Computed values

[r2SCAN] low-density amorphous InGaZnO4 (5.53 g/cm³), O atom (bonded to 1 In, 1 Ga and 2 Zn; 2.99 Å from the defect) at interstitial H (charge -1; as a hydroxyl; nearest metals Zn at 2.5 Å, Zn at 2.5 Å, Zn at 2.7 Å, Zn at 3.2 Å and Zn at 3.6 Å) (remark: not checked against measurements; a learned potential made the glass; it may ionize in a larger cell; metals trap two of the electrons, and in HSE06 such forms are almost never as stable as charge +1; includes a lasting rearrangement of the glass; without the cell's charged background, about 0.2 eV higher per unit of positive charge; with the core hole its sign may differ): O 1s binding energy shift without final-state effects, relative to the O average in the defect-free film = 0.40 eV, initial-state ΔBE(O 1s) vs. the same atom without the defect = 0.00 eV